First-principles data

SrPb₄Se₄S (space group Immm, No. 71) by r²SCAN -> calculated minimum direct energy gap 1.247 eV
MoPd (space group Pmma, No. 51), under biaxial strain of +1.5% in the (100) plane by PBEsol -> N(E) within ~0.2 eV of E_F 0.828 states/eV per atom, ⟨v_F⟩ 3.551 10⁵ m/s, energy relative to the unstrained structure 9.712 meV per atom, mean in-plane stress (negative in compression) 6.914 GPa